Computed values

crystal & system & method & remark & result \\
\hline
surface step NH$_{3}$* + I* → NH$_{2}$* + HI* on the (111) face of iridium & - & harmonic transition-state theory on rev-vdW-DF2 & this method missed its lab check on barriers; no saddle, and the path may rise further & log10 of the forward rate constant in site⁻¹ s⁻¹ at 200 °C and unit coverages -13.3; log10 of the forward rate constant in site⁻¹ s⁻¹ at 300 °C and unit coverages -8.5; log10 of the forward rate constant in site⁻¹ s⁻¹ at 400 °C and unit coverages -5.1; base-10 logarithm of the per-site reverse rate constant in s⁻¹ at 300 °C and unit coverages 8.6 \\
MoSi$_{2}$(110) surface step CH$_{2}$NH$_{2}$(a) → CHNH$_{2}$(a) + H(a) (tetragonal phase, Mo/Si-terminated) & - & harmonic transition-state theory on rev-vdW-DF2 & this method missed its lab check on barriers & log10(k$_{1}$/s⁻¹), forward step, T = 200 °C 5.4; log10(k$_{1}$/s⁻¹), forward step, T = 300 °C 6.6; log10(k$_{1}$/s⁻¹), forward step, T = 400 °C 7.4; base-10 logarithm of the per-site reverse rate constant in s⁻¹ at 300 °C and unit coverages 6.8 \\
the reaction CH3CHCH2* → CH2CHCH2* + H* on Rh(111) precovered with 4.0 CH3C per nm² & 1.01 nm² cell & harmonic transition-state theory on rev-vdW-DF2 & this method missed its lab check on clean surfaces' barriers & log10(k$_{1}$/s⁻¹), forward step, T = 200 °C 9.9; log10(k$_{1}$/s⁻¹), forward step, T = 300 °C 10.4; log10(k$_{1}$/s⁻¹), forward step, T = 400 °C 10.7; base-10 logarithm of the per-site reverse rate constant in s⁻¹ at 300 °C and unit coverages 5.2 \\
elementary step COOH* + * → CO* + OH* on Co(0001) & - & harmonic transition-state theory on optB88-vdW//rev-vdW-DF2 & the same calculation in rev-vdW-DF2 missed its lab check on barriers; the saddle is mainly another motion than the bond's breaking & log10(k$_{1}$/s⁻¹), forward step, T = 200 °C 9.9; log10(k$_{1}$/s⁻¹), forward step, T = 300 °C 10.5; log10(k$_{1}$/s⁻¹), forward step, T = 400 °C 10.9; base-10 logarithm of the per-site reverse rate constant in s⁻¹ at 300 °C and unit coverages 0.1 \\
CO$_{2}$(a) → CO(a) + O(a) on the Mo(110) surface with a preadsorbed carbon density of 5.3 atoms/nm² & surface cell area 1.12 nm² & harmonic transition-state theory on r2SCAN+rVV10//rev-vdW-DF2 & the same calculation in rev-vdW-DF2 missed its lab check on clean surfaces' barriers; the surface itself rearranges; the layer has a lower arrangement that the search missed & log10(k$_{1}$/s⁻¹), forward step, T = 200 °C 7.0; log10(k$_{1}$/s⁻¹), forward step, T = 300 °C 8.2; log10(k$_{1}$/s⁻¹), forward step, T = 400 °C 8.9 \\
Co/Si-terminated CoSi(100): SiI$_{2}$OC(CH$_{3}$)(CHC(CH$_{3}$)(O))* -> acac* + SiI$_{2}$* & acac: acetylacetonate & harmonic transition-state theory on r2SCAN+rVV10//rev-vdW-DF2 & the same calculation in rev-vdW-DF2 missed its lab check on barriers; an adsorbate has partly split; the barrier may be too low, as DFT didn't follow the whole path; the slab's lower magnetic state isn't used & log10(k$_{1}$/s⁻¹), forward step, T = 200 °C 5.1; log10(k$_{1}$/s⁻¹), forward step, T = 300 °C 6.3; log10(k$_{1}$/s⁻¹), forward step, T = 400 °C 7.2 \\
the reaction CHNC(CH3)NC* → CNC(CH3)NC* + H* on Ni(111) & - & harmonic transition-state theory on optB88-vdW//rev-vdW-DF2 & the same calculation in rev-vdW-DF2 missed its lab check on barriers & log10(k$_{1}$/s⁻¹), forward step, T = 200 °C 12.5; log10(k$_{1}$/s⁻¹), forward step, T = 300 °C 12.8; log10(k$_{1}$/s⁻¹), forward step, T = 400 °C 12.9; base-10 logarithm of the per-site reverse rate constant in s⁻¹ at 300 °C and unit coverages 5.2 \\
cleavage of hydrogen from surface-bound CH$_{2}$C, with CHC and H both staying adsorbed, on Mo$_{5}$Si$_{3}$(110) terminated by silicon & - & harmonic transition-state theory on RPBE//rev-vdW-DF2 & the barrier may be too low, as DFT didn't follow the whole path & log10(k$_{1}$/s⁻¹), forward step, T = 200 °C 1.2; log10(k$_{1}$/s⁻¹), forward step, T = 300 °C 3.3; log10(k$_{1}$/s⁻¹), forward step, T = 400 °C 4.9; base-10 logarithm of the per-site reverse rate constant in s⁻¹ at 300 °C and unit coverages 5.8 \\
reaction SiN(CH3)2* → N(CH3)2* + Si* on Si/Ti-terminated C54-TiSi2(131) (axes a < b < c) & - & harmonic transition-state theory on r2SCAN+rVV10//rev-vdW-DF2 & the same calculation in rev-vdW-DF2 missed its lab check on barriers & log10(k$_{1}$/s⁻¹), forward step, T = 200 °C 9.3; log10(k$_{1}$/s⁻¹), forward step, T = 300 °C 10.0; log10(k$_{1}$/s⁻¹), forward step, T = 400 °C 10.6; base-10 logarithm of the per-site reverse rate constant in s⁻¹ at 300 °C and unit coverages 9.5 \\
Al(C$_{2}$H$_{5}$)Cl$_{2}$(a) → Al(C$_{2}$H$_{5}$)Cl(a) + Cl(a) on CoAl(110)-Al/Co & - & harmonic transition-state theory on r2SCAN+rVV10//rev-vdW-DF2 & the same calculation in rev-vdW-DF2 missed its lab check on barriers; the saddle is mainly another motion than the bond's breaking; the slab's lower magnetic state isn't used & log10(k$_{1}$/s⁻¹), forward step, T = 200 °C 12.6; log10(k$_{1}$/s⁻¹), forward step, T = 300 °C 12.6; log10(k$_{1}$/s⁻¹), forward step, T = 400 °C 12.6; base-10 logarithm of the per-site reverse rate constant in s⁻¹ at 300 °C and unit coverages 6.8; log10 of the reactive sticking probability at 300 °C 0.0 \\
elementary step RuH(PF$_{3}$)* + * → RuH* + PF$_{3}$* on Ru(0001) & - & harmonic transition-state theory on optB88-vdW//rev-vdW-DF2 & the same calculation in rev-vdW-DF2 missed its lab check on barriers; a bond is so stretched that an adsorbate may be little more than its pieces; a ligand is bound by another atom than usual; the barrier may be far too high, as the path may not begin at the reactant's lowest pose; the path may not begin at the reactant's pose; the saddle is mainly another motion than the bond's breaking & log10(k$_{1}$/s⁻¹), forward step, T = 200 °C 7.3; log10(k$_{1}$/s⁻¹), forward step, T = 300 °C 8.1; log10(k$_{1}$/s⁻¹), forward step, T = 400 °C 8.8 \\
reaction Ti(C$_{2}$H$_{5}$)F$_{3}$* → TiF$_{3}$* + C$_{2}$H$_{5}$* on Al-terminated γ-TiAl(110) & - & harmonic transition-state theory on optB88-vdW//rev-vdW-DF2 & the same calculation in rev-vdW-DF2 missed its lab check on barriers & log10(k$_{1}$/s⁻¹), forward step, T = 200 °C 3.4; log10(k$_{1}$/s⁻¹), forward step, T = 300 °C 5.2; log10(k$_{1}$/s⁻¹), forward step, T = 400 °C 6.5; base-10 logarithm of the per-site reverse rate constant in s⁻¹ at 300 °C and unit coverages 9.3 \\
the reaction CpH* → (Cp)* + H* on Si-terminated MnP-type RhSi(011) (axes b < a < c) & - & harmonic transition-state theory on RPBE//rev-vdW-DF2 & - & log10(k$_{1}$/s⁻¹), forward step, T = 200 °C 2.6; log10(k$_{1}$/s⁻¹), forward step, T = 300 °C 4.6; log10(k$_{1}$/s⁻¹), forward step, T = 400 °C 5.9; base-10 logarithm of the per-site reverse rate constant in s⁻¹ at 300 °C and unit coverages 5.5; log10 of the reactive sticking probability at 300 °C -8.9 \\
CH$_{3}$CH* dissociation to CH$_{2}$CH* + H* over the Ru/Si-terminated CsCl-type RuSi(110) slab & - & harmonic transition-state theory on RPBE//rev-vdW-DF2 & - & log10(k$_{1}$/s⁻¹), forward step, T = 200 °C 7.8; log10(k$_{1}$/s⁻¹), forward step, T = 300 °C 8.7; log10(k$_{1}$/s⁻¹), forward step, T = 400 °C 9.3; base-10 logarithm of the per-site reverse rate constant in s⁻¹ at 300 °C and unit coverages 8.1 \\
AlH(CH$_{3}$)Cl(a) → Al(CH$_{3}$)Cl(a) + H(a) on NiAl(110)-Al/Ni & - & harmonic transition-state theory on RPBE//rev-vdW-DF2 & - & log10(k$_{1}$/s⁻¹), forward step, T = 200 °C 12.7; log10(k$_{1}$/s⁻¹), forward step, T = 300 °C 12.8; log10(k$_{1}$/s⁻¹), forward step, T = 400 °C 12.9; base-10 logarithm of the per-site reverse rate constant in s⁻¹ at 300 °C and unit coverages 11.5; log10 of the reactive sticking probability at 300 °C 0.0 \\
IrCl$_{2}$(a) → IrCl(a) + Cl(a) on IrAl(110)-Al/Ir & - & harmonic transition-state theory on RPBE//rev-vdW-DF2 & only an estimate, as no saddle converged & log10(k$_{1}$/s⁻¹), forward step, T = 200 °C 11.4; log10(k$_{1}$/s⁻¹), forward step, T = 300 °C 11.7; log10(k$_{1}$/s⁻¹), forward step, T = 400 °C 11.9; base-10 logarithm of the per-site reverse rate constant in s⁻¹ at 300 °C and unit coverages 9.1 \\
Ti(NH$_{2}$)F$_{3}$(a) → Ti(NH$_{2}$)F$_{2}$(a) + F(a) on TiN(100)-N/Ti & - & harmonic transition-state theory on r2SCAN+rVV10//rev-vdW-DF2 & the same calculation in rev-vdW-DF2 missed its lab check on barriers & log10(k$_{1}$/s⁻¹), forward step, T = 200 °C -8.3; log10(k$_{1}$/s⁻¹), forward step, T = 300 °C -4.5; log10(k$_{1}$/s⁻¹), forward step, T = 400 °C -1.8; base-10 logarithm of the per-site reverse rate constant in s⁻¹ at 300 °C and unit coverages 5.7 \\
the reaction ScCp2Cl* + AlI2* → ScCp2* + AlClI2* on Al/Sc-terminated Al3Sc(111) & - & harmonic transition-state theory on r2SCAN+rVV10//rev-vdW-DF2 & the same calculation in rev-vdW-DF2 missed its lab check on barriers & log10 of the forward rate constant in site⁻¹ s⁻¹ at 200 °C and unit coverages 9.3; log10 of the forward rate constant in site⁻¹ s⁻¹ at 300 °C and unit coverages 9.9; log10 of the forward rate constant in site⁻¹ s⁻¹ at 400 °C and unit coverages 10.3; base-10 logarithm of the per-site reverse rate constant in s⁻¹ at 300 °C and unit coverages 9.9 \\
SiI$_{3}$(a) → SiI$_{2}$(a) + I(a) on the Si-terminated (112) face of the tetragonal polymorph of WSi$_{2}$ & - & harmonic transition-state theory on RPBE//rev-vdW-DF2 & - & log10(k$_{1}$/s⁻¹), forward step, T = 200 °C 8.1; log10(k$_{1}$/s⁻¹), forward step, T = 300 °C 9.0; log10(k$_{1}$/s⁻¹), forward step, T = 400 °C 9.6 \\
fragmentation of adsorbed Co(CH$_{2}$CHCH)(CO)$_{3}$ into Co(CO)$_{3}$ and CH$_{2}$CHCH adspecies on Si-terminated CoSi$_{2}$(111) & - & harmonic transition-state theory on RPBE//rev-vdW-DF2 & further bonds break past the saddle & log10(k$_{1}$/s⁻¹), forward step, T = 200 °C 8.5; log10(k$_{1}$/s⁻¹), forward step, T = 300 °C 9.3; log10(k$_{1}$/s⁻¹), forward step, T = 400 °C 9.8; base-10 logarithm of the per-site reverse rate constant in s⁻¹ at 300 °C and unit coverages 2.0 \\
Mo(NH)Br* decomposition to MoNBr* + H* over Mo/N-terminated β-Mo$_{2}$N(001) & - & harmonic transition-state theory on r2SCAN+rVV10//rev-vdW-DF2 & the same calculation in rev-vdW-DF2 missed its lab check on barriers & log10(k$_{1}$/s⁻¹), forward step, T = 200 °C 2.9; log10(k$_{1}$/s⁻¹), forward step, T = 300 °C 4.7; log10(k$_{1}$/s⁻¹), forward step, T = 400 °C 5.9; base-10 logarithm of the per-site reverse rate constant in s⁻¹ at 300 °C and unit coverages 3.4 \\
H–I bond scission of HI* to H* + I* over Cu(111) & - & harmonic transition-state theory on r2SCAN+rVV10//rev-vdW-DF2 & the same calculation in rev-vdW-DF2 missed its lab check on barriers; the path may rise further; only an estimate, as no saddle converged & log10(k$_{1}$/s⁻¹), forward step, T = 200 °C 12.3; log10(k$_{1}$/s⁻¹), forward step, T = 300 °C 12.3; log10(k$_{1}$/s⁻¹), forward step, T = 400 °C 12.3; base-10 logarithm of the per-site reverse rate constant in s⁻¹ at 300 °C and unit coverages -3.1; log10 of the reactive sticking probability at 300 °C 0.0 \\
SiH$_{3}$CH$_{3}$(ads) → CH$_{3}$(ads) + SiH$_{3}$(ads) on PtSi(011) with Si termination, axes b < a < c & - & harmonic transition-state theory on rev-vdW-DF2 & this method missed its lab check on barriers & log10(k$_{1}$/s⁻¹), forward step, T = 200 °C -1.2; log10(k$_{1}$/s⁻¹), forward step, T = 300 °C 0.9; log10(k$_{1}$/s⁻¹), forward step, T = 400 °C 2.5; base-10 logarithm of the per-site reverse rate constant in s⁻¹ at 300 °C and unit coverages -10.6; log10 of the reactive sticking probability at 300 °C -11.4 \\
the reaction Nb(N(CH3)2)2* → Nb(CH3NCH2)(N(CH3)2)* + H* on Si-terminated NbSi2(10-12) & - & harmonic transition-state theory on optB88-vdW//rev-vdW-DF2 & the same calculation in rev-vdW-DF2 missed its lab check on barriers & log10(k$_{1}$/s⁻¹), forward step, T = 200 °C 2.3; log10(k$_{1}$/s⁻¹), forward step, T = 300 °C 4.4; log10(k$_{1}$/s⁻¹), forward step, T = 400 °C 5.8; base-10 logarithm of the per-site reverse rate constant in s⁻¹ at 300 °C and unit coverages 3.1 \\